First-principles data

* the Σ31 (651)[-111] symmetric tilt grain boundary in bcc W: r2SCAN meta-GGA (remark: not checked against measurements) work of separation to the crystal's plain, relaxed faces 5.07 J/m², work of cleaving the perfect crystal on the boundary's planes 7.42 J/m²
* the Σ3 (110) twist grain boundary in fcc Al: r2SCAN meta-GGA (remark: not checked against measurements) work of separation to the crystal's plain, relaxed faces 1.61 J/m², work of cleaving the perfect crystal on the boundary's planes 2.22 J/m²